Simulation summary

crystal  symmetry  method  shear modulus G [GPa]  Young's modulus [GPa]  expt.
Y9In3O2  P-3m1  r²SCAN  42  105  -
RbNbO(P2O7)  P2_1/c  r²SCAN  21  52  -
fcc La  Fm-3m  r²SCAN  11  28  La (hcp, P63/mmc): Young's modulus 38.4 GPa; La (α, dhcp, P63/mmc): shear modulus 14.3 GPa
CdSb2O6  P-31m  r²SCAN  54  143  -
Y4Ge3  I-43d  r²SCAN  46  114  -
BaAg2F4  Pnma  r²SCAN  15  41  -
Pr4InGe3  Pmm2  r²SCAN  40  101  -
BiInO4  P2_1/c  r²SCAN  67  175  -